First-principles data

1. Ag2CeN2 in #164, (0001) in-plane biaxial strain of -2.4%: r²SCAN-L volume 15 Å³ per atom
2. Bi3Se4 in R-3m: DFT-LDA density of states within about 0.2 eV of the Fermi level 0.400 states/eV per atom
3. RuPt2NiAl4 in #65: DFT (PBEsol) volume 13 Å³ per atom
4. Hg2ZnSb2 in #156, under biaxial strain of +1% in the (0001) plane, other dimensions fixed: hybrid DFT (HSE06) density of states within about 0.2 eV of the Fermi level 0.325 states/eV per atom
5. Rh2Co8Ni in #12: SOGGA11 (remark: doubtful: it includes the strain energy of another functional's geometry) formation energy 0.0 eV per atom
6. HgPbSTe in #160: B3PW91 computed smallest direct gap 1.038 eV
7. Cd6S5Te in #146, under an applied pressure of 6 GPa: DFT-LDA computed smallest direct gap 1.075 eV
8. Sr3WS6 in C2/m: DFT (r2SCAN) median energy of the optical transitions 1.818 eV
9. C10H12P2O4 in #2: r²SCAN+D3(BJ)-ATM formation energy -0.3 eV per atom
10. ordered In0.5Al0.5Se in #166: hybrid DFT (HSE06) (remark: doubtful: it includes the strain energy of another functional's geometry) formation energy -0.7 eV per atom
11. AlNi7 in #10: DFT (PBEsol) volume 11 Å³ per atom
12. Ni3In2 in #164, cell parameters taken from Au3In2: DFT (r2SCAN) mean distance to the nearest neighbour 2.613 Å, mean distance from the Ni site to its first shell of neighbours 2.810 Å
13. ordered Sb2AsTe0.5S1.5 in #8, under uniaxial strain of -1.6% in the [010] direction: HSE06+D3 computed band gap 0.6 eV
14. hcp Ni in P63/mmc: DFT (PBEsol) (remark: doubtful) mean Fermi velocity 1.949 10⁵ m/s
15. FeIr6Al in #123, moments aligned in the same direction: SOGGA (remark: doubtful) net magnetic moment 0.3 μB per atom
16. ordered Sc4Al0.5In0.5BiN2 in #44, (001) in-plane biaxial strain of +3%: PET-OMAD-S (machine-learned potential) volume 17 Å³ per atom
17. ordered SnS0.5Te0.5 in #123: rev-vdW-DF2 volume 29 Å³ per atom
18. Ta3Ag in #65, under an applied pressure of 8 GPa: EAM (force field) (remark: doubtful: it relaxed to a cell whose proportions differ from the given one's by over 8%) shear modulus (Hill average) 50.76 GPa, Young's modulus (Hill average) 139.2 GPa, Poisson's ratio (Hill average) 0.371, longitudinal speed of sound in a polycrystal 3.991 km/s, transverse speed of sound in a polycrystal 1.806 km/s, elastic Debye temperature 234.2 K
19. Y2Ga2Se in R-3m, +1.5% biaxial strain in the (0001) plane: PET-MAD-S 1.6 (machine-learned potential) volume 23 Å³ per atom
20. MgPb4S5 in #166, -1.5% axial strain along [11-20] at fixed cross-section: DFT (r2SCAN) computed smallest direct gap 0.912 eV
21. Al5InP2As4 in P3m1: DFT (r2SCAN) volume 23 Å³ per atom
22. BaMg2Si2O7 in #15, (001) in-plane biaxial strain of +3%: DFT (r2SCAN) energy relative to the unstrained cell 5.668 meV/atom, mean in-plane stress, positive in tension 2.038 GPa
23. ordered PbSn3Se3.5S0.5 in #8, (010) in-plane biaxial strain of +2%: r²SCAN+rVV10 hole mass (harmonic mean over directions) 0.236 m_e, energy relative to the unstrained cell 2.610 meV/atom, mean in-plane stress, positive in tension 0.739 GPa
24. K2PdSe2 in #36: PET-OMat-S (machine-learned potential) shear modulus (Hill average) 10.66 GPa, Young's modulus (Hill average) 28.25 GPa, Poisson's ratio (Hill average) 0.325, longitudinal speed of sound in a polycrystal 3.227 km/s, transverse speed of sound in a polycrystal 1.643 km/s, elastic Debye temperature 178.8 K
25. BaPt3Cu2 in #191, under uniaxial strain of -2.4% in the [0001] direction: DFT (r2SCAN) density of states within about 0.2 eV of the Fermi level 0.532 states/eV per atom, energy relative to the unstrained cell 6.057 meV/atom, uniaxial stress, positive in tension -4.060 GPa
26. IrCoZn6 in #25: DFT (PBEsol) computed band gap 0.0 eV
27. AuLi2 in #71: DFT (PBEsol) bulk modulus 51 GPa
28. BaLaMn2S5 in #123, (001) in-plane biaxial strain of -1.5%: DFT (PBEsol) net magnetic moment 0.9 μB per atom
29. NpO2 in #225: DFT (r2SCAN) (remark: doubtful) bulk modulus 213 GPa [expt.: bulk modulus = 200 GPa]
30. ordered Cs0.75Na0.25Te in #71: vdW-DF-cx computed band gap 0.2 eV
31. cubic Laves phase ZrCo2, (001) in-plane biaxial strain of +1%: DFT (r2SCAN) (remark: without LO-TO splitting) highest zone-center phonon frequency 296 cm⁻¹
32. Hf2TiSe3Te3 in P3m1: DFT (r2SCAN) (remark: doubtful) reflectance at 589 nm 33.60 %, extinction coefficient at 589 nm 1.468